Calculated properties

PBEsol gives tetragonal SrCuNiAs$_{2}$ (No. 119) a formation enthalpy of -0.60 eV per atom. SevenNet-l3i5+D3(BJ) (machine-learned potential) predicts that trigonal HfO$_{2}$ (No. 164) has a formation enthalpy of -3.35 eV per atom. In experiments on HfO2 (phase not stated), the formation enthalpy is -1113.5 kJ/mol (298 K).